Calculated properties

Task: estimate the TASK result for an As dangling bond (backed by one As, one Ga and one In) with added Cl near the interface of Al2O3 on As-terminated In0.5Ga0.5As(001) (1.3 Å into the In0.5Ga0.5As from interface 2, the lower As-terminated (001) face of In0.5Ga0.5As against Al2O3) (remark: one site in one model; a lower structure may be missing; the passivant also bonds to other atoms; the passivant doesn't stay bonded at the defect; the defect moves or rebonds away from this site; a nearby site is lower; a lower state of another sort isn't counted; the same calculation in HSE06 missed its lab check).
Answer: thermodynamic charge transition level ε(0/-1) referenced to the In0.5Ga0.5As valence band maximum 0.15 eV